formula	system	theory	remark	result
α-cristobalite SiO2(101) with 4.9 single silanols per nm²	reaction O-H* + O-AlMe2* → (O)2AlMe* + CH4 (later ligand exchange; following O-H* + AlMe3 → O-AlMe2* + CH4; the grafted Al is bonded to one O and one OH of the surface), 1.63 nm² cell	transition-state theory on HSE06-D3(BJ)//r²SCAN+rVV10 with a CCSD(T) cluster correction	r2SCAN+rVV10 missed its lab check on barriers	decimal log of the per-second rate constant for surmounting the reaction barrier at 100 °C 4.7; decimal log of the per-second rate constant for surmounting the reaction barrier at 200 °C 6.5; decimal log of the per-second rate constant for surmounting the reaction barrier at 300 °C 7.7; decimal log of the per-second rate constant for surmounting the reaction barrier at 400 °C 8.6
beta-Si₃N₄ (0001) surface, 6.0 NH₂/nm² + 6.0 NH/nm²	reaction N-H* + V(NMe2)4 → N-V(NMe2)3* + HNMe2 (first ligand exchange), 1.50 nm² cell	transition-state theory on ωB97M-V//r²SCAN+rVV10	r2SCAN+rVV10 missed its lab check on barriers	log10 k_ads→TS (k in s⁻¹) at 100 °C -7.1; log10 k_ads→TS (k in s⁻¹) at 200 °C -3.0; log10 k_ads→TS (k in s⁻¹) at 300 °C -0.3; log10 k_ads→TS (k in s⁻¹) at 400 °C 1.6